Calculated properties

Task: estimate the RPBE result for the (211) surface of La4Pd6O19 (I23) (slab: large).
Answer: ΔE_OH* (RPBE) 0.64 eV, ΔE_OOH* (RPBE) 3.81 eV and E$_{ads}$(OH) − E$_{ads}$(OOH) (RPBE) -3.17 eV